Computed values

compound  symmetry  functional  remark  result
TaNbRuPt  Pmmm  r²SCAN  -  volume-specific absorption cross-section σ_abs/V of a small sphere in H₂O (400–700 nm) 9.9 μm²/μm³; volume-specific absorption cross-section σ_abs/V of a small sphere in H₂O (700–1350 nm) 5.8 μm²/μm³
Ba4AgGaS6  P21/c  r2SCAN+rVV10  -  electron band mass 0.54 m_e
PmBi2PuO8  C2/m  HSE06  4f levels left out  calculated min. direct gap 2.16 eV
Li3V5O10  P-1  r2SCAN+U  -  hole effective mass mh* at 25° from the b* axis 9.3 m_e; hole band mass in a direction inclined at 17° to [100] 14 m_e; hole effective mass along a direction 9° from [1−1−1] 23 m_e
LuICl2  C2/m  r2SCAN+rVV10  -  magnitude of the I quadrupole coupling constant 279 MHz; highest I NQR frequency 83.4 MHz; principal EFG component Vzz at the Cl site -4.60 ×10²¹ V/m²; (Vxx − Vyy)/Vzz at the Cl site 0.56; magnitude of the Cl quadrupole coupling constant 9.09 MHz; highest Cl NQR frequency 4.77 MHz
CeCuPb  P6_3/mmc  r²SCAN  -  nearest-neighbour Cu–Pb distance 2.67 Å; nearest-neighbour Ce–Cu distance 3.36 Å
Zr3Pd4Ge4  Immm  r²SCAN  -  reflectivity for light of wavelength 450 nm 51 %; reflectivity for light of wavelength 550 nm 49 %; reflectivity for light of wavelength 633 nm 49 %; reflectivity for light of wavelength 650 nm 50 %
TlBaScF6  P312  r2SCAN + spin-orbit coupling  -  valence-band spin splitting 3 meV; energy separation of the spin-split conduction bands 8 meV; conduction-band spin-splitting constant α 0.11 eV Å
ScNi6Ge6  P6/mmm  r²SCAN  -  DOS at the Fermi level 0.30 per eV per atom
CaNb2F11  Ibam  r²SCAN  -  d ln μ/d ln V of the magnetic moment μ 0.04; bulk modulus B 64.6 GPa
PbAlOsO6  P312  r²SCAN  -  density of states effective mass for electrons 4.5 m_e; effective DOS Nc (T = 300 K) 2.4e+20 cm⁻³; energy of the next same-spin conduction band above the lowest conduction band 0.38 eV; mh 2.1 m_e; hole DOS effective mass 3.5 m_e; effective DOS Nv (T = 300 K) 1.6e+20 cm⁻³
Rb3CoO2  Pnma  r²SCAN  -  electron band mass 1.60 m_e
BaAgIn  Pnma  r²SCAN  -  E_form -0.4 eV/atom
BaGaSnH  P3m1  r²SCAN  -  C11 107 GPa; C12 21.4 GPa; C13 20.3 GPa; C33 55.0 GPa; C44 32.6 GPa; C14 -14.1 GPa
Zr3PtC  Cmcm  r²SCAN  -  wavelength of the dip in R(λ) 390 nm; reflectance at the dip 35 %
vysotskite (palladium sulfide)  P4_2/m  r2SCAN shifted to the HSE06 gap  -  calculated absorption edge offset above Eg 0.22 eV; optical absorption edge at 10 μm⁻¹ (direct transitions only) 1.75 eV; optical absorption coefficient for vertical transitions at a wavelength of 589 nm 28 per μm; ideal PCE at 0.5 μm absorber thickness (direct transitions only) 22.8 %